r²SCAN+rVV10 on rescaled r²SCAN geometries run on RuO₂ in P4₂/mnm, no. 136, H hopping between interstitial positions (remark: not checked against measurements; run without spin, though r2SCAN would give the crystal moments) finished: migration barrier for diffusion along [001] (without zero-point energy) = 0.89 eV, migration barrier for diffusion along [001] (with zero-point energy from r2SCAN) = 0.74 eV
PBE0-D3(BJ) run on the gas-phase reaction In(OMe) → In + OMe finished: In-O distance to the leaving ligand in the reactant = 2.004 Å, total Wiberg-Mayer bond order to the leaving ligand = 0.88, relaxed force constant of the bond that breaks = 215 N/m, Bader charge on the leaving ligand in the reactant = -0.71 e, electronic dissociation energy to unrelaxed fragments = 344 kJ/mol
r²SCAN-D4//ωB97X-D3(BJ) run on gas-phase dissociation IrCp(chd) → IrCp + chd, chd: 1,3-cyclohexadiene (remark: not checked against measurements) finished: bond dissociation energy at 0 K = 4.82 eV
DFT (r2SCAN) run on CoSi₂ in Fm3̄m, no. 225, substitutional Si on the Co sublattice paired with a single Co vacancy (remark: this method missed its lab check on diffusion in compounds) finished: migration barrier = 2.16 eV, activation energy of diffusion, formation plus migration (stoichiometric crystal at 300 °C) = 3.74 eV
DFT (LDA) run on (Zn, V)-codoped w-AlN with Zn on 16.7% and V on 8.33% of cation sites, cell and ions relaxed to zero stress, one Al₃₆Zn₈V₄N₄₈ SQS cell, single ferroelectric domain (remark: the same calculation in r2SCAN+rVV10 missed its lab check; the gap is narrow, which makes responses unsure) finished: piezoelectric constant d33 = 6.6 pm/V, piezoelectric constant d31 = -2.7 pm/V, piezoelectric constant d15 = -2.9 pm/V, piezoelectric constant d33,f of a clamped film (along c) = 4.68 pm/V
DFT (r2SCAN) run on MoSi₂ in I4/mmm, no. 139, C11b structure, (110)[11̄1] shear at a constant hydrostatic pressure of 4 GPa, other stress components relaxed, stress and strain relative to the hydrostatic state finished: strain normal to the plane (at 1.4% shear strain) = 0.0 %, strain normal to the plane (at 3.5% shear strain) = 0.1 %, strain normal to the plane (at 7% shear strain) = 0.3 %, strain normal to the plane (at 10.5% shear strain) = 0.8 %, strain normal to the plane (at 14% shear strain) = 1.4 %, strain normal to the plane (at 17.5% shear strain) = 2.1 %
DFT (PBEsol) run on (0001)-oriented β-Si₃N₄ with 6.0 NH₂ and 6.0 NH surface species per nm², band of the antisymmetric N-H stretch of hydrogen-bonded NH2 bonded to Si (one mode per cell) at the reacting site after the step Mo(CO)6 → Mo(CO)5* + CO, cell covering 1.5 square nanometres (remark: the product may have lower forms) finished: mean length of the stretching bonds = 1.022 Å
hybrid DFT (HSE06) run on cation-deficient wurtzite Zn₀.₆₇Mg₀.₃₃O with 6.25% of cation sites vacant to compensate La on 12.5% of cation sites, cell and ions relaxed to zero stress, one Zn₂₃Mg₁₆La₆O₄₈ SQS cell, single ferroelectric domain (remark: not checked against measurements) finished: elastic constant C11 = 152 GPa, elastic constant C12 = 84 GPa, elastic constant C13 = 73 GPa, elastic constant C33 = 156 GPa, elastic constant C44 = 39 GPa